Computed values

Calculations on cubic Sn$_{4}$RhRu$_{3}$Nb$_{4}$Li$_{3}$ (space group P-43m, no. 215) (temperature: 300) with Boltzmann equation in PET-MAD, on a structure that the potential relaxed and DFT didn't yield a mean lattice thermal conductivity at 300 K by the Boltzmann equation in a learned potential of 5.76 W/(m K), a lattice thermal conductivity in its best direction at 300 K by the Boltzmann equation in a learned potential of 5.76 W/(m K), a lattice thermal conductivity in its worst direction at 300 K by the Boltzmann equation in a learned potential of 5.76 W/(m K), a ratio of the best direction's lattice thermal conductivity to the worst's at 300 K by the Boltzmann equation in a learned potential of 1.00, a mean lattice thermal conductivity with one isotope of each element at 300 K by the Boltzmann equation in a learned potential of 5.88 W/(m K) and a mean width of the phonons, as a share of their frequency, at 300 K by the Boltzmann equation in a learned potential of 0.81 %.
With r2SCAN+rVV10 with independent particles and HSE06's gap, at long wavelengths, we obtain for hexagonal Ba$_{3}$Ti$_{3}$O$_{12}$B$_{2}$ (space group P-62m, no. 189) a long-wave birefringence by independent particles of 0.129 and a long-wave refractive index by independent particles of 2.05.
Calculations on rhombohedral ZrSc$_{2}$NaO$_{2}$N$_{2}$ (space group R-3m, no. 166) with PBEsol yield a formation energy of -2.47 eV/atom.
Calculations on tetragonal Tc$_{6}$MoGe (space group P4/mmm, no. 123) with r2SCAN yield a formation energy of 0.04 eV/atom.